Calculations on neutral antisite Al on the P sublattice (Al_{P}) (site 2 of 2) in ordered AlP₀.₄As₀.₆ in R3m, no. 160 (70 atoms/cell) with DFT (r2SCAN) yield a total spin magnetic moment of the cell of 2 μ_B and a largest local spin magnetic moment μ_spin of 0.255 μ_B. With PBEsol+U, we obtain for a substitutional Ge impurity at the Sb site (Ge_{Sb}) (site 2 of 2) in Sb₂FeGaO₆ in R3, no. 146 (1 out of 6) (remark: doubtful: the moment doesn't fit the electron count, so bands are partly filled on this k-mesh) a total spin magnetic moment of the cell of 15.88 μ_B and a largest local spin magnetic moment μ_spin of 4.184 μ_B. Calculations on a substitutional Ni impurity at the Zn site (Ni_{Zn}) (site 1 of 2) in Mg₃CdZn₂O₆ in P3m1, no. 156 (1 out of 6) with RPBE (remark: doubtful: the moment doesn't fit the electron count, so bands are partly filled on this k-mesh) yield a total spin magnetic moment of the cell of 2.125 μ_B and a largest local spin magnetic moment μ_spin of 1.502 μ_B. Calculations on a neutral In monovacancy (V_{In}) in ordered ScIn₀.₅Al₀.₅O₃ in R3, no. 146 (40 atoms/cell) with DFT-PBE yield a total spin magnetic moment of the cell of 2.998 μ_B and a largest local spin magnetic moment μ_spin of 0.461 μ_B. With DFT-PBEsol, we obtain for a neutral Hf-on-La antisite in LaYHf2O7 in Imma (44-atom cell) (remark: doubtful) a total spin magnetic moment of the cell of 0.112 μ_B and a largest local spin magnetic moment μ_spin of 0.009 μ_B. With DFT (r2SCAN), we obtain for N substituting for O in calcite-type InBO3 in R-3c (16.7% N) a total spin magnetic moment of the cell of 1 μ_B. With vdW-DF-cx, we obtain for a substitutional As impurity at the Se site (As_{Se}) (site 2 of 3) in ordered In₀.₅Ga₀.₅S₀.₂₅Se₀.₇₅ in P3m1, no. 156 (with 8.33% arsenic) (remark: doubtful) a total spin magnetic moment of the cell of 0.359 μ_B and a largest local spin magnetic moment μ_spin of 0.058 μ_B. Calculations on a neutral W monovacancy (V_{W}) (next to 6 S) in ordered WS₁.₅Se₀.₅ in P3m1, no. 156 (24-atom supercell at +1% (0001) epitaxial strain) with DFT (LDA) (remark: doubtful: the moment doesn't fit the electron count, so bands are partly filled on this k-mesh) yield a total spin magnetic moment of the cell of 0.506 μ_B and a largest local spin magnetic moment μ_spin of 0.043 μ_B. Calculations on a neutral H interstitial in LiMnO2 in Fddd (32-atom cell) with DFT-PBEsol yield a total spin magnetic moment of the cell of 1 μ_B and a largest local spin magnetic moment μ_spin of 4.143 μ_B. Calculations on Zr substituting for La in LaNbO4 in I41/a (1 in 4) with DFT-PBE yield a total spin magnetic moment of the cell of 0.944 μ_B. Calculations on N substituting for O (site 3 of 3) in TlVO3 in Pbcm (1 in 24) with DFT (LDA) yield a total spin magnetic moment of the cell of 1 μ_B and a largest local spin magnetic moment μ_spin of 0.491 μ_B. With DFT-PBEsol, we obtain for a substitutional N impurity at the O site (N_{O}) in YAgO₂ in P6₃/mmc, no. 194 (1 out of 16) a total spin magnetic moment of the cell of 1 μ_B and a largest local spin magnetic moment μ_spin of 0.401 μ_B. Calculations on a neutral Mg monovacancy (V_{Mg}) in ordered Mg₀.₅Zn₀.₅O in Cm, no. 8 (32-atom supercell at -2% (101̄0) epitaxial strain) with SCAN yield a total spin magnetic moment of the cell of 2 μ_B and a largest local spin magnetic moment μ_spin of 0.297 μ_B. Calculations on Cr substituting for Mn in rutile MnF2 in P42/mnm (1 in 8) with DFT-PBEsol yield a total spin magnetic moment of the cell of 1 μ_B and a largest local spin magnetic moment μ_spin of 4.518 μ_B. With PBE+U, we obtain for a substitutional P impurity at the S site (P_{S}) in iron pyrite (FeS₂) (with 12.5% phosphorus) a total spin magnetic moment of the cell of 6.963 μ_B and a largest local spin magnetic moment μ_spin of 2.305 μ_B. With DFT-PBEsol, we obtain for Cu substituting for Mn in rhodochrosite (MnCO3) in R-3c (1 in 8) a total spin magnetic moment of the cell of 4 μ_B and a largest local spin magnetic moment μ_spin of 4.442 μ_B.